Simulation summary

Compound, Symmetry, Case, Method, Remark, Result
interstitial H in the Si3N4/Si(001) interface region, -, "0.3 Å into the Si from interface 2, bonded to 1 N at charge +1, bonded to 1 Si at charge -1, Fermi level at the VBM of Si, against H2 molecules", hybrid DFT (HSE06), "one site in one model; the H stays a proton, with its electrons on the stack's own atoms; not checked against measurements", formation energy of the 0 charge state 0.46 eV
polar o-HfO2 with 6.25% of the cations replaced by Ce, -, "(111) film with εxx = εyy = +2% in the film plane, one Hf30Ce2O64 SQS supercell, homogeneous reversal via space group Pbcm, O atoms traversing the cation planes", DFT-PBEsol, not checked against measurements, "switching barrier Eb 176.5 meV per formula unit; relative energy of the reversed state (initial state = 0, dopants not redistributed) -6.0 meV per formula unit; ferroelectric polarization Ps along c, half of the total reversal 2P_s 72.6 μC/cm²"
one Ar atom on free-standing monolayer h-BN with a four-atom hole (one N and its three neighbours) whose 6 rim atoms each carry one H, -, -, RPBE-D3(0) on r2SCAN+rVV10 geometries, "r2SCAN+rVV10 missed its lab check on the few such cases measured; partly strain, at r2SCAN+rVV10's lattice constant", permeation TS energy (gas-phase reference) 1.72 eV; permeation barrier from the physisorbed state 1.82 eV
amorphous Ga2O3, -, "O atom (bonded to 3 Ga; 2.42 Å from the defect) at an O vacancy (charge 0; the missing O was bonded to 3 Ga; nearest metals Ga at 1.4 Å, Ga at 1.6 Å, Ga at 2.1 Å, Ga at 3.0 Å and Ga at 3.4 Å)", DFT (r2SCAN), such values missed their lab check; a learned potential made the glass, ¹⁷O quadrupole coupling constant (C_Q) 5.49 MHz; asymmetry ηQ of the quadrupole coupling tensor 0.29
amorphous InGaZnO4, -, "O atom (bonded to 1 Ga and 2 Zn; to 2 Ga and 2 Zn without the defect; 2.00 Å from the defect) at an O vacancy holding one H (charge +1; as H on metal; the missing O was bonded to 1 In, 1 Ga and 2 Zn; nearest metals Ga at 2.0 Å, Zn at 2.2 Å, Zn at 2.4 Å, In at 3.0 Å and Ga at 3.1 Å)", DFT (r2SCAN), "not checked against measurements; a learned potential made the glass; without the cell's charged background, about 0.2 eV higher per unit of positive charge; with the core hole its sign may differ", "O 1s binding energy shift without final-state effects, relative to the O average in the defect-free film -0.35 eV; O 1s binding energy shift in the initial-state approximation, relative to the same atom without the defect -0.19 eV"
clean W(110) surface, -, "reaction C4H9* + H2 → C4H10 + H* at a full inhibitor layer of butanethiol (bound by BuSH → C4H9* + S* + ½ H2; 2.7 per nm²), 1.48 nm² surface unit cell, gas-phase pressure of 10 Pa", transition-state theory on optB88-vdW//r2SCAN+rVV10, r2SCAN+rVV10 missed its lab check on layers' densities and losses; a higher saddle may lie on the way; the loss may only thin the layer, "log10 of the net rate per site in s⁻¹ at 150 °C, for this reaction in the absence of competing ones 0.3; log10 of the net rate per site in s⁻¹ at 250 °C, for this reaction in the absence of competing ones 1.7; log10 of the net rate per site in s⁻¹ at 350 °C, for this reaction in the absence of competing ones 1.9; log10 of the net rate per site in s⁻¹ at 450 °C, for this reaction in the absence of competing ones 2.1"
surface reaction HCOOH_ads → HCOO_ads + H_ads on Mo(110) with 2.7 × 10¹⁴ cm⁻² of preadsorbed CH2CHCH2, -, 1.12 nm² of surface per periodic cell, optB88-vdW//rev-vdW-DF2, "the same calculation in rev-vdW-DF2 missed its lab check on clean surfaces' barriers; the barrier may be too high, as the path starts above the reactants' lowest state", "activation energy from the adsorbed reactant 0.58 eV; reverse reaction barrier with respect to separately adsorbed products 1.99 eV; transition-state destabilization relative to the clean surface, both energies referenced to the gas (positive = less stable) 0.21 eV"
amorphous WO3 with 4.1 × 10¹⁴ OH/cm² (model of W native oxide), -, "RuO4 adsorbed, cell footprint 1.46 nm²", rev-vdW-DF2//r2SCAN+rVV10, not checked against measurements; one patch of a glass that a learned potential made, "molecular E_ads, negative for exothermic adsorption -0.49 eV"
"Si(100)-(2×1), with one OH and one H on each dimer, and every OH on the same side of the row", -, "band of the bend of OH bonded to Hf and Si (one mode per cell) at the reacting site after the step O-H* + HfCl4 → O-HfCl3* + HCl, 1.2 nm² cell", rev-vdW-DF2, not checked against measurements; the product may have lower forms, out-of-plane IR intensity per cell 61 km/mol
unimolecular decomposition of IrCl(OH)(g) to Ir(OH)(g) and Cl(g), -, -, PBE0-D3(BJ)//ωB97X-D3(BJ), not checked against measurements, 0 K bond dissociation energy 4.07 eV
"otherwise clean Ge(001)-2×1, strained by −3.0% in its plane", -, "reaction H* + H* → H2(g) (recombinative desorption) at the two atoms of one dimer (Ge-H and Ge-H), 2.41 nm² cell", transition-state theory on HSE06-D3(BJ)//r2SCAN+rVV10, r2SCAN+rVV10 missed its lab check on barriers; a higher saddle may lie on the way; other bonds change too; the surface rearranged as it relaxed, base-10 logarithm of the barrier-crossing rate constant in s⁻¹ at 300 °C -3.0; base-10 logarithm of the barrier-crossing rate constant in s⁻¹ at 400 °C -0.5; base-10 logarithm of the barrier-crossing rate constant in s⁻¹ at 500 °C 1.3
F in place of one Nb atom 2.2 Å below the Nb(110) surface, -, F relaxes off the site, r2SCAN+rVV10 on rescaled rev-vdW-DF2 geometries, the same calculation in rev-vdW-DF2 missed its lab check on pure metals, "ΔE for host + HF(g) → host with F replacing one Nb + ½ H2(g) + Nb(s) 1.79 eV; E_seg (vs. equivalent site 4.6 Å deep, negative when this site is preferred) 0.19 eV"
Hg2K, Imma, "r²SCAN geometry, a < b < c setting", LAK, -, "a-axis ρ₀λ figure of merit in the constant-mean-free-path approximation 18.2 ×10⁻¹⁶ Ω m²; b-axis ρ₀λ figure of merit in the constant-mean-free-path approximation 16.0 ×10⁻¹⁶ Ω m²; c-axis ρ₀λ figure of merit in the constant-mean-free-path approximation 21.5 ×10⁻¹⁶ Ω m²; ρ·λ (constant-MFP model, with ρ taken as 3/Tr σ) 18.3 ×10⁻¹⁶ Ω m²"
CuAl2, I4/mcm, "free-standing 1.48 nm diameter [110] nanowire, 102 atoms per repeat, as Al68Cu34", RPBE on rescaled r2SCAN geometries, not checked against measurements, excess energy with respect to bulk at 0 K 0.285 eV/atom; (E − E_bulk)/A at 0 K (A the nominal surface area) 1.13 J/m^2
perovskite CaTiO3 with 2 Ga for Ti and 1 O vacancy in 8 formula units, -, "lowest arrangement found, stress-free, space group Pm, pseudocubic axes a ≤ b ≤ c", r2SCAN+rVV10, not checked against measurements, unit-cell dimension a 3.797 Å; lattice parameter b 3.805 Å; unit-cell edge length c 3.813 Å; cell volume per formula unit 55.08 Å³; avg. ∠M–X–M (X = anion linking MX₆ octahedra) 154.1 degrees; max. cell-angle deviation from 90° 0.8 degrees
V_O near the nitrided SiO2/polar-face 4H-SiC interface, -, "0.6 Å into the amorphous SiO2 from interface 2, the C face, (000-1), of 4H-SiC against nitrided SiO2, at a site bonded to 1 C + 1 Si", DFT (r2SCAN), one site in one model; one charge is only metastable; the same calculation in HSE06 missed its lab check, "Et − Ev (0/-1), 4H-SiC 3.22 eV; Et − Ev (0/-2), 4H-SiC 3.94 eV; Et − Ev (-1/-2), 4H-SiC 4.67 eV"
reaction Rh(CH3C(O)CHC(CH2)O)(acac)2* → Rh(acac)2* + CH3C(O)CHC(CH2)O* on Rh(211), -, acac: acetylacetonate, optB88-vdW//rev-vdW-DF2, the same calculation in rev-vdW-DF2 missed its lab check, activation energy from the adsorbed reactant 0.81 eV
GaN, -, "As-on-N substitution adjacent to a P-on-N substitution, charge 0, atom: As with 4 Ga at 2.24 to 2.27 Å, part of the defect", r2SCAN ΔSCF, such values missed their lab check, "As 3d core-level shift with respect to As_Ga in the +2 charge state -5.09 eV; initial-state term of ΔEB(As 3d) (reference: As on the Ga site, defect charge +2) -5.14 eV; final-state contribution to the As 3d core-level shift relative to As on the Ga site in charge state +2 0.05 eV"
Ag, Fm-3m, "In-Rh pair (In on Ag's site and Rh on Ag's site), cell with 108 lattice sites, actual separation 4.13 Å, nominal site separation 4.11 Å, 4 mutual host neighbours", DFT (r2SCAN), this method missed its lab check on indium's pairs in Cu and Ag; may not be converged with the k-mesh, pair binding energy (positive when binding is favorable) -0.036 eV
Pca2_1 HfO2 (111) slab in vacuum (5 cation layers), -, "polar axis along c, 4 O replaced by NH on each surface per 45 Å² cell", one-shot HSE06 on r2SCAN+rVV10 orbitals and geometries, not checked against measurements; includes the effect of the field from its faces' net charge, "area-normalized excess energy ΔE/2A (average of both faces, relative to the crystal and free NH3 and H2O at 0 K) 2.877 J/m^2; energy measured from bulk monoclinic (P21/c) and reservoirs of free NH3 and H2O at 0 K 878.4 meV per cation; surface functionalization energy per O replaced by NH (from the bare film, reactant NH3, byproduct H2O, negative if downhill) 1.066 eV"
bare α-Al2O3 (0001) substrate, -, "I atom (bonded to Al of the surface) of reacted HI (split into I (on Al) and H (on O)), adsorbate coverage of 0.73 per nm²", r2SCAN+rVV10, other products may be lower, distance from adsorbate I to the bonded surface Al atom 2.52 Å; Δz above the uppermost heavy atom of the adsorbate-free surface 3.0 Å
interface between fcc Cu(111) and B20-type PtAl(001), -, "stack given from the bottom upwards, 17:4 matched surface cells, coherency strain up to 1.9%, azimuthal misorientation 6° between successive crystals' close-packed rows", PBEsol + SOC + Landauer transport, "the same calculation in r2SCAN missed its lab check on sharp joins of pure metals; an idealized interface; sensitive to the cell, as the crystal has few channels", area-specific resistance 7.03 fΩ m²; mean electron reflection probability for incidence from the lower Cu 91.1 %; mean electron reflection probability for incidence from the upper PtAl 47.8 %; Landauer G/A 0.09878 ×10¹⁵ S/m²
amorphous Si3N4 with 4.3 NH2 and 4.3 NH per nm², -, "reaction NH2* + ethanedithiol → C2H5S2* + NH3 (ethanedithiol = 1,2-ethanedithiol), 1.16 nm² cell, gas at 10 Pa", transition-state theory on r2SCAN+rVV10, this method missed its lab check on sticking probabilities; a higher saddle may lie on the way; its edge-sharing tetrahedra may be unusually reactive; one patch of a glass that a learned potential made; the saddle covers only part of the step; the slab has a lower form, "Arrhenius activation energy of the surface reaction starting from the adsorbed state at 250 °C 0.96 eV; log10 of the attempt frequency for reaction from the adsorbed state in s⁻¹ at 250 °C 11.0; log10 of the forward rate constant from the adsorbed state (s⁻¹) at 250 °C 1.7; decadic logarithm of the reverse reaction rate constant, k in s⁻¹, at 250 °C 12.2; log10 of the probability of reaction per gas-surface collision at 250 °C -8.1"
H2O* → OH* + H* on Ru(10-15) precovered with 13.3 O/nm², -, 1.35 nm² of surface per periodic cell, rev-vdW-DF2, "not checked against measurements; the layer rearranges into a higher form than its reference, and a lower one may exist; the search may have missed a lower arrangement of the layer", reaction energy at infinite separation of the adsorbed species 1.08 eV